First-principles data

amorphous mixed oxide of indium, gallium and zinc in the atomic proportions 3:2:1, O atom (neighbours Ga at 1.78 Å (which has 4 O), In at 2.12 Å (5 O), In at 2.12 Å (6 O); 2.34 Å from the defect) at interstitial H (charge -1; as H on metal; nearest metals Ga at 1.6 Å, In at 2.3 Å, Zn at 2.7 Å, In at 2.8 Å and In at 3.3 Å) by r2SCAN ΔSCF (remark: not checked against measurements; a learned potential made the glass; usually not the lowest form at this charge; without the cell's charged background, about 0.2 eV higher per unit of positive charge) -> core-level O 1s binding-energy shift (relative to its element's mean in the defect-free film) 0.08 eV
SiO2 on Si(001) (model 3), O atom (bonded to 2 Si at 1.59 to 1.70 Å with an angle of 151°; 3.8 Å from the defect's centre; 0.2 Å into the Si from the interface) at a Si vacancy (charge +1; spin moment 1 μB; 3.4 Å into the Si from the interface) in a stack by PBEsol ΔSCF on HSE06 geometries (remark: atoms' shifts narrowly missed their lab check; one small model of the interface; the mean of any spin-split line; atoms move off their sites; the defect has rebonded away from its first site; includes this model's interface dipole) -> core-level O 1s binding-energy shift (relative to the mean line inside the amorphous SiO2 without the defect) -0.30 eV
amorphous In-Ga-O with In:Ga = 1:5, O atom (of a hydroxyl; neighbours Ga at 1.92 Å (which has 4 O), In at 2.24 Å (5 O); H at 0.996 Å; 1.0 Å from the defect) at interstitial H (charge -1; as a hydroxyl; nearest metals Ga at 2.6 Å, In at 2.7 Å, Ga at 2.8 Å, Ga at 2.9 Å and Ga at 3.2 Å) by LAK ΔSCF on r2SCAN geometries (remark: a learned potential made the glass; metals trap two of the electrons, and in HSE06 such forms are almost never as stable as charge +1; includes a lasting rearrangement of the glass; without the cell's charged background, about 0.2 eV higher per unit of positive charge) -> core-level O 1s binding-energy shift (relative to its element's mean in the defect-free film) 1.08 eV
amorphous In-Ga-O with In:Ga = 2:1, O atom (neighbours Ga at 1.98 Å (which has 5 O), In at 2.11 Å (6 O), In at 2.16 Å (6 O), In at 2.19 Å (6 O)), pristine, quenched model 5 by r2SCAN ΔSCF (remark: not checked against measurements; a learned potential made the glass) -> core-level O 1s binding-energy shift (relative to its element's mean in the defect-free film) 0.10 eV
monoclinic ZrO2 (P21/c), Be dopant on a Zr site, charge 0, atom: O with 1 O at 1.48 Å and 1 Zr at 2.15 Å, 1.9 Å from the defect by PBEsol ΔSCF on r2SCAN geometries (remark: such values missed their lab check; metastable, as the same atoms form a lower defect) -> core-level O 1s binding-energy shift (relative to the same site in the perfect crystal) 1.52 eV, core-level O 1s binding-energy shift (relative to the mean over O's sites in the perfect crystal) 1.30 eV
Al2O3-on-silicon system with (001) substrate orientation, O atom (bonded to 1 Si at 1.80 Å and 2 Al at 1.84 to 1.95 Å; 1.8 Å from the defect's centre; 1.6 Å into the amorphous Al2O3 from the interface) at a Si dangling bond (backed by two Si and one O) (charge +1; 0.1 Å into the Si from the interface) in a stack by PBEsol ΔSCF on HSE06 geometries (remark: atoms' shifts narrowly missed their lab check; one small model of the interface) -> core-level O 1s binding-energy shift (relative to the same atom without the defect) 2.03 eV, initial-state part of the O 1s shift (relative to the same atom without the defect) 2.70 eV, final-state (screening) part of the O 1s shift (relative to the same atom without the defect) -0.67 eV
amorphous HfO2 on amorphous InGaZnO4, O atom (bonded to 3 Hf at 2.10 to 2.19 Å; 2.4 Å from the defect's centre; 2.0 Å into the amorphous HfO2 from the interface) at an O vacancy (charge +2; 3.3 Å into the amorphous HfO2 from the interface) in a stack by PBEsol ΔSCF on HSE06 geometries (remark: atoms' shifts narrowly missed their lab check; one small model of the interface) -> core-level O 1s binding-energy shift (relative to the same atom without the defect) 0.50 eV, initial-state part of the O 1s shift (relative to the same atom without the defect) 0.53 eV, final-state (screening) part of the O 1s shift (relative to the same atom without the defect) -0.03 eV
nitrided SiO2 on the polar faces of 4H-SiC, O atom (bonded to 2 Si at 1.59 to 1.61 Å with an angle of 137°; 3.7 Å from the defect's centre; 3.1 Å into the amorphous SiO2 from the interface at the Si face (0001) of 4H-SiC) at a Si dangling bond (backed by three C) with added F (charge 0; at the interface at the Si face (0001) of 4H-SiC) in a stack by r2SCAN ΔSCF on HSE06 geometries (remark: atoms' shifts narrowly missed their lab check; one small model of the interface) -> core-level O 1s binding-energy shift (relative to the same atom without the defect) -0.05 eV
ordered Hf0.5Zr0.5O2 (Pc), W dopant on a Hf site paired with a Mg dopant on a Hf site, polar orthorhombic phase, Hf and Zr in alternate (001) planes, charge 0, atom: O with 1 W at 1.79 Å, 1 Zr at 2.33 Å and 1 Mg at 2.44 Å, 1.8 Å from the defect by PBEsol ΔSCF on r2SCAN geometries (remark: such values missed their lab check) -> core-level O 1s binding-energy shift (relative to the same site in the perfect crystal) 0.88 eV, core-level O 1s binding-energy shift (relative to the mean over O's sites in the perfect crystal) 0.65 eV
amorphous mixed oxide of indium, gallium and zinc in the atomic proportions 1:1:4, O atom (neighbours Ga at 1.87 Å (which has 5 O), Zn at 2.02 Å (4 O), Ga at 2.10 Å (5 O), In at 2.25 Å (5 O)), pristine, quenched model 6 by r2SCAN ΔSCF (remark: not checked against measurements; a learned potential made the glass) -> core-level O 1s binding-energy shift (relative to its element's mean in the defect-free film) -0.14 eV
beta-Ga2O3 (C2/m), Al on Ga's site next to Hf on Ga's site, charge +1, on the Ga site with 6 O at 1.94 to 2.07 Å, atom: O with 1 Ga at 1.86 Å, 1 Al at 1.92 Å and 1 Hf at 2.02 Å, 1.9 Å from the defect by HSE06 ΔSCF on r2SCAN geometries (remark: such values missed their lab check) -> core-level O 1s binding-energy shift (relative to the same site in the perfect crystal) 0.71 eV, core-level O 1s binding-energy shift (relative to the mean over O's sites in the perfect crystal) 0.48 eV
amorphous HfO2 film between (111)-oriented platinum electrodes, O atom (bonded to 1 H at 0.99 Å and 3 Hf at 2.23 to 2.66 Å; bonded to the added H; 2.8 Å into the amorphous HfO2 from the electrode's outer plane) at H on O's site (1.9 Å into the amorphous HfO2 from the electrode's outer plane) in a stack by r2SCAN ΔSCF (remark: atoms' shifts narrowly missed their lab check; one small model of the interface; the stack has a lower, rebuilt form; includes a wider rearrangement of the stack; atoms move off their sites) -> core-level O 1s binding-energy shift (relative to the same atom without the defect) 1.27 eV
amorphous In-Zn oxide (In:Zn = 1:2), O atom (of a hydroxyl; neighbours Zn at 2.11 Å (which has 5 O), Zn at 2.13 Å (4 O), In at 2.32 Å (5 O); H at 0.989 Å; 0.99 Å from the defect) at interstitial H (charge +1; as a hydroxyl; nearest metals Zn at 2.4 Å, Zn at 2.5 Å, Zn at 2.6 Å, In at 2.7 Å and Zn at 3.0 Å) by HSE06 ΔSCF on r2SCAN geometries (remark: a learned potential made the glass; without the cell's charged background, about 0.2 eV higher per unit of positive charge) -> core-level O 1s binding-energy shift (relative to its element's mean in the defect-free film) 1.42 eV
low-cristobalite SiO2 (101) facet terminated by single silanols at 4.9/nm², O atom (in C7H9MgO3; bonded to 2 O) of the adsorbed product of the step O-Mg(EtCp)* + O3 → O-Mg(EtCpO3)* (earlier: Mg(EtCp)2 binds at O-H and loses EtCp as EtCpH), areal coverage of 0.61 per square nanometer by HSE06 ΔSCF on r2SCAN+rVV10 geometries (remark: not checked against measurements; the product may have lower forms; less sure, as electrons probably drifted into a level that the hole pulls down) -> core-level O 1s binding-energy shift (relative to O bonded to 2 O in gaseous O3) -8.35 eV
HfO2 on Ge(001), O atom (bonded to 3 Hf at 2.06 to 2.19 Å; 3.7 Å from the defect's centre; 1.9 Å into the amorphous HfO2 from the interface) at a Ge dangling bond (backed by three Ge) (charge 0; spin moment 1 μB; 0.4 Å into the Ge from the interface) in a stack by r2SCAN ΔSCF on HSE06 geometries (remark: atoms' shifts narrowly missed their lab check; one small model of the interface; the mean of any spin-split line; includes a wider rearrangement of the stack) -> core-level O 1s binding-energy shift (relative to the mean line inside the amorphous HfO2 without the defect) -0.67 eV
amorphous Ga-Zn-O with Ga:Zn = 1:2, O atom (neighbours Ga at 1.89 Å (which has 3 O), Zn at 1.91 Å (4 O), Zn at 2.01 Å (4 O); 3.41 Å from the defect) at an O vacancy holding one H (charge -1; as H on metal; the missing O was bonded to 1 Ga and 3 Zn; nearest metals Ga at 1.7 Å, Zn at 1.9 Å, Zn at 2.1 Å, Zn at 2.3 Å and Ga at 3.5 Å) by LAK ΔSCF on r2SCAN geometries (remark: not checked against measurements; a learned potential made the glass; metals trap two of the electrons, and in HSE06 such forms are almost never as stable as charge +1; without the cell's charged background, about 0.2 eV higher per unit of positive charge) -> core-level O 1s binding-energy shift (relative to its element's mean in the defect-free film) -0.77 eV
amorphous In-Ga-O with In:Ga = 1:1, O atom (neighbours In at 2.06 Å (which has 5 O), In at 2.10 Å (5 O), In at 2.17 Å (5 O); 2.94 Å from the defect) at interstitial H (charge -1; as H on metal; nearest metals In at 1.8 Å, In at 2.0 Å, Ga at 3.1 Å, Ga at 3.5 Å and Ga at 3.7 Å) by LAK ΔSCF on r2SCAN geometries (remark: not checked against measurements; a learned potential made the glass; usually not the lowest form at this charge; without the cell's charged background, about 0.2 eV higher per unit of positive charge) -> core-level O 1s binding-energy shift (relative to its element's mean in the defect-free film) -0.27 eV
m-HfO2(001) on a-SiO2, O atom (bonded to 2 Si at 1.59 to 1.60 Å with an angle of 155°; 2.5 Å from the defect's centre; 2.1 Å into the amorphous SiO2 from the interface) at interstitial H (charge -1; 4.1 Å into the amorphous SiO2 from the interface) in a stack by HSE06 ΔSCF (remark: atoms' shifts narrowly missed their lab check; one small model of the interface; includes this model's interface dipole) -> core-level O 1s binding-energy shift (relative to the mean line inside the monoclinic HfO2 without the defect) 0.95 eV
MIM structure with a monoclinic HfO2(010) dielectric and TiN(001) electrodes, O atom (bonded to 3 Hf at 1.97 to 2.78 Å; 3.0 Å from the defect's centre; 4.5 Å into the monoclinic HfO2(010) from the electrode's outer plane) at interstitial O (4.1 Å into the monoclinic HfO2(010) from the electrode's outer plane) in a stack by PBEsol ΔSCF on r2SCAN geometries (remark: atoms' shifts narrowly missed their lab check; one small model of the interface; the stack has a lower, rebuilt form; includes a wider rearrangement of the stack; atoms move off their sites) -> core-level O 1s binding-energy shift (relative to the same atom without the defect) -0.73 eV, initial-state part of the O 1s shift (relative to the same atom without the defect) -0.82 eV, final-state (screening) part of the O 1s shift (relative to the same atom without the defect) 0.09 eV
amorphous In-Ga-O with In:Ga = 1:2, O atom (of a hydroxyl; neighbours Ga at 1.83 Å (which has 4 O), In at 2.19 Å (6 O); H at 0.974 Å; 0.97 Å from the defect) at interstitial H (charge -1; as a hydroxyl; nearest metals Ga at 2.5 Å, In at 2.7 Å, Ga at 2.8 Å, Ga at 3.0 Å and In at 3.1 Å) by HSE06 ΔSCF on r2SCAN geometries (remark: a learned potential made the glass; metals trap two of the electrons, and in HSE06 such forms are almost never as stable as charge +1; without the cell's charged background, about 0.2 eV higher per unit of positive charge) -> core-level O 1s binding-energy shift (relative to its element's mean in the defect-free film) 1.02 eV
amorphous In-Zn-O with In:Zn = 1:1, O atom (neighbours Zn at 1.93 Å (which has 4 O), In at 2.03 Å (4 O), Zn at 2.05 Å (5 O), Zn at 2.08 Å (4 O); 2.42 Å from the defect) at an O vacancy (charge +2; the missing O was bonded to 2 In and 2 Zn; nearest metals In at 2.4 Å, In at 2.7 Å, Zn at 2.7 Å, Zn at 2.7 Å and Zn at 2.7 Å) by HSE06 ΔSCF on r2SCAN geometries (remark: not checked against measurements; a learned potential made the glass; without the cell's charged background, about 0.2 eV higher per unit of positive charge) -> core-level O 1s binding-energy shift (relative to its element's mean in the defect-free film) 0.74 eV
W(110)/a-HfO2/W(110) (+6.2 O/nm²), O atom (bonded to 4 Hf at 2.08 to 2.50 Å; 2.6 Å from the defect's centre; 3.7 Å into the amorphous HfO2 from the electrode's outer plane) at interstitial O (1.4 Å outside the electrode's outer plane) in a stack by r2SCAN ΔSCF (remark: atoms' shifts narrowly missed their lab check; one small model of the interface; the stack has a lower, rebuilt form; the shift's zero is unsure by a few tenths of an eV) -> core-level O 1s binding-energy shift (relative to the mean line 3 to 5.5 Å from the metal in the amorphous HfO2 without the defect) 0.24 eV
bilayer of a-HfO2 on top of a-In3GaZn2O8, O atom (bonded to 3 Hf at 2.00 to 2.10 Å; 2.3 Å from the defect's centre; 3.2 Å into the amorphous HfO2 from the interface) at an O vacancy (charge +2; 5.5 Å into the amorphous HfO2 from the interface) in a stack by HSE06 ΔSCF (remark: atoms' shifts narrowly missed their lab check; one small model of the interface; includes a wider rearrangement of the stack; atoms move off their sites; not converged with the cell's size) -> core-level O 1s binding-energy shift (relative to the same atom without the defect) 0.45 eV
amorphous In-Zn-O with In:Zn = 1:3, O atom (neighbours Zn at 1.90 Å (which has 4 O), Zn at 2.02 Å (4 O), Zn at 2.04 Å (4 O), In at 2.07 Å (5 O); 2.38 Å from the defect) at an O vacancy (charge +2; the missing O was bonded to 2 In and 2 Zn; nearest metals Zn at 2.3 Å, Zn at 2.4 Å, In at 2.5 Å, In at 2.6 Å and Zn at 2.9 Å) by r2SCAN ΔSCF (remark: not checked against measurements; a learned potential made the glass; without the cell's charged background, about 0.2 eV higher per unit of positive charge) -> core-level O 1s binding-energy shift (relative to its element's mean in the defect-free film) 0.59 eV